transition-state theory on rev-vdW-DF2//r2SCAN+rVV10 run on SiO2(0001) (α-quartz, 9.7 geminal SiOH/nm²), etch step (*O)2SiF2 + HCl(g) + H2O(g) → (*O)SiClF2 + *OH + H2O(g) (HCl breaking the Si-O back bond, with H2O as the proton's relay), 1.44 nm² cell (remark: r2SCAN+rVV10 missed its lab check on barriers; a higher saddle may lie on the way; a proton is already shared or passed in the adsorbed state; the products lie above the transition state; the saddle covers only a later part of the step) finished: log₁₀ of the surface reaction rate constant k (s⁻¹) from the adsorbed state at 25 °C = -16.9, log₁₀ of the surface reaction rate constant k (s⁻¹) from the adsorbed state at 250 °C = -4.5, log₁₀ of the surface reaction rate constant k (s⁻¹) from the adsorbed state at 600 °C = 2.2